compound	space group	theory	remark	E_form [eV atom⁻¹]
AlCsTe₂	C2/c	HSE06	-	-0.99
Sc2Au4ZnGa	R-3m	PBEsol	-	-0.64
NbNiPt	Pmmn	optB88-vdW	doubtful: it includes the strain energy of another functional's geometry	-0.48
Ir₅Nb₂Ta₂	Immm	PBEsol	-	-0.53
L12 CrPt₃	-	vdW-DF-cx	doubtful: it includes the strain energy of another functional's geometry	-0.23
Hf2Nb2CN2	Imm2	HSE06	doubtful: it includes the strain energy of another functional's geometry	-1.14
C₂NbTaTi₂	P3m1	PBEsol	-	-0.63
Al₃Ba₂Pt₂	C2/m	r2SCAN+SOC	-	-0.82
Sn6Ge2TeSe7	I4/mmm	SG4	-	-0.37
AlGa₃Pd₃Sr₂Zn	Cm	HSE06	-	-0.69
Ge₄HfMn₄Rh₄Zr₃	P4̄3m	SOGGA11	doubtful: it includes the strain energy of another functional's geometry	-0.55
CaCo4Sn6	I-42m	HSE06	doubtful: it includes the strain energy of another functional's geometry	-0.02